First-principles data

Formula & Space group & Case & expt. & Method & Remark & Calculated energy gap [eV] \\
\hline
Ca2ZrSnN4 & P2/m & at 6 GPa & - & hybrid DFT (HSE06) & - & 2.19 \\
LiRuBr4 & I-4 & - & - & DFT (PBEsol) & doubtful: a missing or small moment may come from starting with too little spin, or none & 0.37 \\
Rb$_2$AuCl & #63 & -1.2% uniaxial strain along [010] & - & DFT (r2SCAN) & - & 0.72 \\
Ag3TiF7 & R3m & -1% uniaxial strain along [11-20] & - & DFT (r2SCAN) & - & 1.96 \\
ScHf2Ir3 & P4/mmm & - & - & DFT (r2SCAN) & - & 0.00 \\
NaLi$_3$H$_4$Se$_4$ & #5 & - & - & hybrid DFT (HSE06) & - & 3.88 \\
Ni$_5$Al$_3$ & #65 & +2% biaxial strain in the (100) plane & - & LDA (VWN) & - & 0.00 \\
MgCdPbZnSe$_4$ & #82 & - & - & rev-vdW-DF2 & - & 1.11 \\
1T-SnSe$_2$ & #164 & - & band gap 0.97 eV (trigonal, indirect) & GW (G0W0@HSE06) & - & 1.50 \\
MnP-type NiSi & #62 & +2% biaxial strain in the (100) plane & unstrained NiSi (Pnma): band gap 0 eV (metallic, no gap) & DFT (r2SCAN) & - & 0.00 \\
Hf$_2$ZrCu & #123 & - & - & rMGGAC & - & 0.00 \\
AlPOTe2Se & P1 & - & - & PBEsol+D3(BJ) & - & 0.79 \\
Na$_2$BiInS$_4$ & #10 & on the lattice of Na2BiInSe4 & - & HSE12s & - & 1.78 \\
TiCu2Ag & P4mm & - & - & hybrid DFT (HSE06) & - & 0.00 \\
PbGe$_2$Si$_5$ & #156 & - & - & hybrid DFT (HSE06) & - & 0.00 \\
SrCaTi2SnO8 & Cm & - & - & evGW0@r2SCAN & - & 5.74 \\
Si3CSn2 & Imm2 & - & - & hybrid DFT (HSE06) & - & 0.00 \\
ceria (CeO$_2$) & #225 & +0.8% uniaxial strain along [110] & unstrained CeO2 (Fm-3m): band gap 3.2 eV (approximate value) & hybrid DFT (HSE06) & - & 3.49 \\
K2Li4AsSb & Pmm2 & - & - & hybrid DFT (HSE06) & - & 1.29 \\
NbRuRhCu & #47 & on the lattice of NbRuNiCu & - & HSEsol & - & 0.00 \\
In$_2$TeS & #31 & - & - & DFT (r2SCAN) & - & 1.46 \\
HfSe$_2$ & #61 & - & HfSe2 (P-3m1): band gap 1.1 eV & hybrid DFT (HSE06) & - & 1.57 \\
LaAg2Si2 & Fmmm & - & - & LDA (VWN) & - & 0.00 \\
Ca$_3$AlO & #221 & - & - & AM05 & - & 0.00 \\